With SevenNet-l3i5 (machine-learned potential), we obtain for NiO (nickel monoxide) [P4$_2$/mmc, No. 131] (-2% uniaxial strain parallel to [100]) an energy relative to the unstrained cell of 1.505 meV/atom and a uniaxial stress, positive in tension of -1.958 GPa.

With SevenNet-l3i5+D3(BJ) (machine-learned potential), we obtain for W$_2$SSe$_3$ [P3m1, No. 156] (-1% uniaxial strain parallel to [1$\bar{1}$00]) an energy relative to the unstrained cell of 0.790 meV/atom and a uniaxial stress, positive in tension of -1.292 GPa.